- Ca5GeBi2 [Pnma]: r2SCAN+rVV10 hole effective mass along [100] 0.24 m_e, c-axis hole effective mass 1.1 m_e, b-axis hole effective mass 3.0 m_e